crystal & space group & case & functional & remark & result \\
\hline
bare monoclinic HfO2(-111) & - & ligand transfer O* + WOF4 → O-WOF3* + F*, which hands F to a top Hf atom (originally bonded to 6 O), 1.31 nm² cell & r²SCAN+rVV10 & the saddle covers only part of the step; the saddle may be that of another motion & fluorine-hafnium distance in the transition-state geometry, for the bond that forms 1.93 Å; tungsten-oxygen distance in the transition-state geometry, for the bond that forms 1.78 Å; tungsten-fluorine distance in the transition-state geometry, for the bond that breaks 3.54 Å; lower bound on the imaginary-mode wavenumber of the transition state 38 cm⁻¹ \\
hexagonal La2O3 & P-3m1 & Cr on La's site, charge -2, spin 5/2, about C1 symmetry, nucleus: Cr with 2 O at 2.03 Å, part of the defect and with the most spin & r²SCAN on HSE06 geometries & transition-metal guests' couplings missed their lab check; this charge is never the stable one; the ground state is unsure; the orbital term is left out, and may be large; in a test radical the isotropic part was over 25% off the all-electron value & Fermi contact hyperfine coupling of ⁵³Cr -26.8 MHz; ⁵³Cr dipolar hyperfine coupling A$_{dip}$ (A∥ = A$_{iso}$ + 2A_dip) -0.72 MHz \\
bromellite (BeO) & - & scandium incorporated on the beryllium sublattice (Sc$_{\mathrm{Be}}$) & r²SCAN with HSE06 band edges & such peaks were too low in GaN; this method missed its lab check on levels & luminescence peak if a centre of charge 0 captures a hole radiatively 5.84 eV \\
Ge dangling bond backed by two Si and one Ge near the interface of SiO$_2$ on relaxed Si$_{0.5}$Ge$_{0.5}$(001) & - & 1.4 Å into the Si0.5Ge0.5 from interface 1, total charge 0, reaction: Ge• + H2O → Ge-OH + H & HISS + transition-state theory with a kT/h prefactor & one path at one site in one model; the released atom ends up bonded, not free; not checked against measurements & base-10 logarithm of the zero-point-corrected forward rate in s⁻¹ at 125 °C -7.0; base-10 logarithm of the zero-point-corrected forward rate in s⁻¹ at 400 °C 1.4; log10 of the reverse-reaction rate per second with zero-point vibrational energy correction, 125 °C 1.6; log10 of the reverse-reaction rate per second with zero-point vibrational energy correction, 400 °C 6.4 \\
a-Si$_3$N$_4$ with F and NH in a rearranged structure, after HF adsorption at 5.2 per nm² & - & in-plane supercell area: 1.16 nm2 & HSE06//r²SCAN+rVV10 & a rebuilt layer, which a real surface needn't reach; one patch of a glass that a learned potential made & ΔE$_{vac}$ vs. the unmodified surface (referenced to the potential deep in the slab) -1.34 eV \\
the aqueous cleavage of the Mo-O bond of MoO2(OH)-OMoO2OH (a cluster model of MoO3) by water & - & 3 further explicit waters, in pure water, hydrolysis & ωB97M-V/SMD//B3LYP-D4 & this method missed its lab check; includes the metal's uptake of water; the metal may hold too few waters; forms with a further bridge, which can be much lower, were left out & reactant complex (RC) electronic energy relative to infinitely separated reactants -77.9 kJ/mol; electronic energy of the product complex relative to the isolated reactants -58.4 kJ/mol \\
pristine AlN(10$\bar{1}$0) & - & ordered monolayer of the carboxylic acid C12H22O2 (R-COOH → RCOO* + H*, R = undec-10-enyl, H* on a surface anion), molecular coverage 2.59 nm⁻², 2 per periodic cell & optB88-vdW on rev-vdW-DF2 geometries & not checked against measurements & per-molecule reaction energy ΔE$_r$ (from the uncoated surface and gaseous reactant, ΔE$_r$ < 0 favorable) -5.74 eV \\
rutile O$_2$Sn & P4$_2$/mnm, tetragonal & complex of zinc incorporated on the tin sublattice and a hydrogen interstitial defect (Zn$_{\mathrm{Sn}}$–H$_{\mathrm{i}}$), charge 0, spin 1/2, about C1 symmetry, nucleus: Sn with 6 O at 2.05 to 2.08 Å, 4.85 Å from the atom with the most spin & DD-PBE0 on HSE06 geometries & - & net unpaired spin inside the atomic Voronoi polyhedron 0.000 electrons \\